Ga<sub>2</sub>InN<sub>3</sub> (#156) was studied in PBEsol, where its V/N equals 12.7 Å^3/atom. TaWSi<sub>2</sub>C<sub>4</sub> (#17) (2/2 superlattice) was studied in PBEsol, where its V/N equals 11.8 Å^3/atom.